First-principles data

clinopyroxene CaZnGe$_{2}$O$_{6}$, Al dopant on a Ge site, in the growth regime where the defect forms most readily by r2SCAN with HSE06 band edges (remark: further charges may be stable) -> formation energy in the 0 charge state with the Fermi level at the valence band maximum 2.11 eV, formation energy in the -1 charge state with the Fermi level at the valence band maximum 3.58 eV
BaNb2O6 (Pbam), Nb vacancy, in the growth that favours it most by r2SCAN with HSE06 band edges -> formation energy in the -4 charge state with the Fermi level at the valence band maximum 13.90 eV, formation energy in the -5 charge state with the Fermi level at the valence band maximum 15.35 eV
monoclinic WO3 (P21/c), interstitial W, in the growth that favours it most by r2SCAN with HSE06 band edges (remark: further charges may be stable) -> formation energy in the 0 charge state with the Fermi level at the valence band maximum 2.54 eV
SbO(AsO$_{4}$) (P2$_{1}$2$_{1}$2$_{1}$), As-on-Sb antisite, in the growth regime where the defect forms most readily by r2SCAN with HSE06 band edges -> formation energy in the +1 charge state with the Fermi level at the valence band maximum -0.76 eV, formation energy in the 0 charge state with the Fermi level at the valence band maximum 0.33 eV